glassy InGaZnO4, Zn atom (bonded to 5 O at 1.96 to 2.30 Å), pristine structure from quench run 3 by LAK on r2SCAN geometries (remark: such values missed their lab check; a learned potential made the glass) → quadrupole coupling C_Q of ⁶⁷Zn 26.9 MHz